formula & space group & system & functional & remark & result \\
\hline
GaN, layered hexagonal, buckling suppressed by constraint, cation-site dopants Mg (25%) and Nb (12.5%) & - & stress-free, one quasi-random Ga30Mg12Nb6N48 cell & r2SCAN+rVV10 & the same calculation in HSE06 missed its lab check & theoretical energy band gap (counting any defect levels) 1.3 eV \\
Nb(110) with 3.3 Br per nm² on its terrace & - & etch step *NbBr + *Br → NbBr2(g) (the Nb is an adatom, and takes Br from the terrace), 1.23 nm² cell & rev-vdW-DF2//r2SCAN+rVV10 & not checked against measurements; the open-shell product is less sure & effective barrier including desorption, defined as the largest rise from any state to a later state 5.50 eV \\
gas-phase reaction MoOCl4 + NH3 → MoOCl3(NH2) + HCl & - & - & transition-state theory on r2SCAN-D4//ωB97M-V & not checked against measurements; the barrier from the reactants' complex may be much higher & log10(k′/s⁻¹), with k′ the pseudo-first-order rate constant at 100 Pa co-reactant and 200 °C -3.7; log10(k′/s⁻¹), with k′ the pseudo-first-order rate constant at 100 Pa co-reactant and 300 °C -2.7; log10(k′/s⁻¹), with k′ the pseudo-first-order rate constant at 100 Pa co-reactant and 400 °C -1.9 \\
quartz (silicon(IV) oxide) & P3$_2$21, No. 154 & C-H pair (C$_\text{O}$–H$_\text{i}$), charge -1, C1 symmetry, local vibrational mode: the highest of 2, mainly a stretch of C-H & DFT (r2SCAN) & - & fraction of the mode's kinetic energy localized on the defect's H atom 0.93; fraction of the mode's kinetic energy localized on the defect's C atom 0.07; angle between the c axis and the displacement of the defect H atom 83 deg \\
Cu & Fm-3m & O-P pair (interstitial O and P on Cu's site), 108-site supercell & RPBE on rescaled r2SCAN geometries & not checked against measurements; only an order of magnitude, with no vibrational entropy & equilibrium log₁₀[c$_{pair}$/(c$_1$ c$_2$)] in dilute solution at 100 °C (c$_1$ and c$_2$ for unpaired atoms, all concentrations per host atom) 8.3; equilibrium log₁₀[c$_{pair}$/(c$_1$ c$_2$)] in dilute solution at 400 °C (c$_1$ and c$_2$ for unpaired atoms, all concentrations per host atom) 4.9 \\
SiSiSi on Ir(211) & - & - & r2SCAN+rVV10//rev-vdW-DF2 & the same calculation in rev-vdW-DF2 missed its lab check; an adsorbate's atoms are at most weakly bonded to each other & ΔE$_{form}$ (ref. SiH$_4$(g) and H$_2$(g)) -7.00 eV \\
gas-phase reaction MoOF4 + cyclo[CH2SiH2CH2SiH2] → MoO(CH2SiH2CH2SiH2F)F3 & - & second reactant: a molecular model of a carbosilane ring of two Si; surface modeled: a low-k organosilicate & ωB97X-D3(BJ) (ωB97X-V for some structures) & - & ΔS‡(298 K, 1 bar) relative to separated reactants on the singlet surface -167.2 J/(mol K); zero-point energy of the singlet transition state relative to the separated reactants 2.4 kJ mol⁻¹ \\
P21/c-phase Hf$_{0.5}$Zr$_{0.5}$O$_2$ with an uncompensated oxygen-vacancy concentration of 1.56% of oxygen sites & - & clamped to the polar phase's (001) plane at -2% biaxial strain, in its own lowest orientation, one quasi-random Hf16Zr16O63 cell & DFT (LDA) & not checked against measurements & orientationally averaged static dielectric constant, clamped cell 17.7; out-of-plane static permittivity at fixed strain, long axis along the film normal and twofold axis in plane 14.9; average ion-clamped dielectric constant ε$_∞$ 5.39; lowest principal low-frequency permittivity at constant strain, electronic plus ionic 14.7; intermediate principal clamped static permittivity ε^S 18.5; maximum principal value of the clamped static dielectric tensor (constant strain) 20.0 \\
amorphous In-Ga-Zn-O (In:Ga:Zn = 1:4:1) & - & O atom (bonded to 1 In and 2 Ga at 1.87 to 2.15 Å), defect-free, quenched sample 2 & HSE06 on r2SCAN geometries & such values missed their lab check; a learned potential made the glass & NQCC C_Q for ¹⁷O 5.69 MHz \\
Si$_2$H$_6$ on Cl-precovered Mo(110) (8.9 Cl/nm²) & - & 1.12 nm² cell & RPBE//rev-vdW-DF2 & the same calculation in rev-vdW-DF2 missed its lab check on clean surfaces; an adsorbed state may be short-lived & binding energy to the surface (negative if bound) 0.19 eV \\
Laves phase KBi$_2$ & - & r2SCAN structure & r2SCAN+SOC + Boltzmann transport with a constant mean free path & the same calculation in r2SCAN missed its lab check; without dispersion, so weakly bound layers or chains may lie too far apart & apparent Hall density at T = 295 K based on the magnitude of the average R$_H$ 2.02 ×10²² cm⁻³; μ$_{Hall}$/ℓ (T = 295 K, MFP ℓ in nm) 1.48 cm²/Vs \\
the gas-phase reaction SiMe2Cl2 → SiMeCl2 + Me & - & - & a collision-limit estimate on r2SCAN-D4//PBE0-D3(BJ) & not checked against measurements & maximum possible log10 k∞ at 200 °C, k∞ in s⁻¹ -20.8; maximum possible log10 k∞ at 300 °C, k∞ in s⁻¹ -13.9; maximum possible log10 k∞ at 400 °C, k∞ in s⁻¹ -9.0 \\
Si0.5Ge0.5(100)-(2×1), with one H on each dimer atom & - & etch step (*Ge)2(*SiH)GeH + HF(g) + H2O(g) → (*Ge)2(*SiH)GeF + H2(g) + H2O(g) (HF replacing H, with H2O as the proton's relay), 1.22 nm² cell & rev-vdW-DF2//r2SCAN+rVV10 & not checked against measurements; one random arrangement of the alloy & co-adsorption energy of both molecules before reaction (negative if bound) -0.67 eV; ΔE (separated reactants → separated products) -0.40 eV; energy of the adsorbed products relative to the separated reactants, before desorption -0.85 eV; desorption energy (E$_{des}$) of both product molecules 0.45 eV \\
low-density a-InGaZnO$_4$ model with ρ = 4.75 g·cm⁻³ & - & O atom (bonded to 2 In and 1 Ga at 1.86 to 2.09 Å), defect-free, quenched sample 2 & r2SCAN with semicore states & such values missed their lab check; a learned potential made the glass & NQCC C_Q for ¹⁷O 4.33 MHz \\
m-hafnium dioxide & - & interstitial H atom (H$_\text{i}$), charge -1, C1 symmetry & HSE06 at r2SCAN's lattice & - & average distance between the defect H atom and 2 neighboring Hf atoms 1.990 angstrom \\
gaseous InHF & - & name: fluorohydridoindium & CCSD(T)//ωB97X-D3(BJ) & not checked against measurements & ionisation energy (vertical) 8.72 eV; adiabatic IE 7.70 eV; electron affinity (vertical) 1.67 eV; adiabatic electron affinity EA_ad 2.02 eV; first VDE of the corresponding monoanion 2.25 eV \\
Si(100)-(2×1), with one F on each dimer atom & - & etch step (*Si)SnF3 + HF(g) → *SiH + SnF4(g) (HF breaking the last Sn-Si back bond; once the site has reacted with 2 F2; Sn in place of the reacting Si atom), 1.18 nm² cell & r2SCAN+rVV10 & its k-points omit Γ, so the gap may be too wide & highest occupied level of the slab relative to the vacuum level before reaction -7.17 eV; lowest unoccupied orbital energy of the initial slab on the absolute vacuum scale -5.54 eV \\
reaction 5 Al(CH3)3(g) + TiF4(g) → TiAl(s) + 4 Al(CH3)2F(g) + 7 CH3(g) & - & - & ωB97M(2) with measured sublimation enthalpies and rev-vdW-DF2's formation energy of the solid & the same calculation in ωB97M-V missed its lab check & reaction enthalpy at 298 K 10.81 eV \\
perovskite SrHfO3 with 2 Ba for Sr in 8 formula units & - & one quasi-random cell, stress-free, space group P21/m & HSE06 on r2SCAN+rVV10 geometries & not checked against measurements & theoretical energy band gap 5.6 eV \\
interstitial molecular N$_2$ in amorphous gallium zinc oxide (Ga:Zn = 1:5) & - & at a site beside a void where it rests at charge 0 as an N2 molecule, with N bonded to Zn at 2.43 Å, and N bonded to no metal, Fermi level at the conduction band minimum, against N2 gas & hybrid DFT (HSE06) & a learned potential made the glass; not checked against measurements; without dispersion; one site in one model & defect formation energy E^f[X^q] for q = 0 1.46 eV \\
[AuCl$_2$(OH)(H$_2$O)] species in an aqueous medium & - & square planar, singlet & B3LYP-D4/C-PCM with 12 explicit outer waters & - & d$_{avg}$(Au–Cl) 2.327 angstrom; d$_{avg}$(Au–OH) 1.975 angstrom; average gold–water bond length 2.042 angstrom; hydrogen-bond number N$_{HB}$ (donor: solute, acceptor: outer waters) 2; total number of HBs accepted from the outer solvating waters 3 \\
gas-phase dissociative ionization e⁻ + BH(NMe3) → B(NMe3)⁺ + H + 2 e⁻ & - & - & CCSD(T)//ωB97X-D3(BJ) & not checked against measurements; a ground state's spin is unsure & thermochemical onset at 0 K 8.75 eV \\
AbA-BcB-CbC-BaB-stacked 4-layer WSe$_2$ & - & sites lettered from the bottom, anions in capitals & rev-vdW-DF2 & not checked against measurements & vdW gap d$_{vdW}$ between layers 1 and 2 from the bottom (atomic plane to atomic plane) 3.184 angstrom; vdW gap d$_{vdW}$ between layers 2 and 3 from the bottom (atomic plane to atomic plane) 3.176 angstrom; vdW gap d$_{vdW}$ between layers 3 and 4 from the bottom (atomic plane to atomic plane) 3.185 angstrom \\
CoO(CH$_2$CHCH$_2$)(ads) → Co(CH$_2$CHCH$_2$)(ads) + O(ads) on the Co(0001) surface & - & - & harmonic transition-state theory on optB88-vdW//rev-vdW-DF2 & the same calculation in rev-vdW-DF2 missed its lab check on barriers & log10 k$_{fwd}$ (s⁻¹) at 200 °C 8.9; log10 k$_{fwd}$ (s⁻¹) at 300 °C 9.6; log10 k$_{fwd}$ (s⁻¹) at 400 °C 10.0; log10(k$_{rev}$/s⁻¹) at 300 °C, per site at unit coverages 11.0 \\